Calculated properties

[a collision-limit estimate on CCSD(T)//PBE0-D3(BJ)] the gas-phase reaction SnMe3(NEt2) → SnMe2(NEt2) + Me (remark: not checked against measurements): log10 of an upper bound on the high-pressure rate constant in s⁻¹ (200 °C) = -12.4, log10 of an upper bound on the high-pressure rate constant in s⁻¹ (300 °C) = -7.0, log10 of an upper bound on the high-pressure rate constant in s⁻¹ (400 °C) = -3.2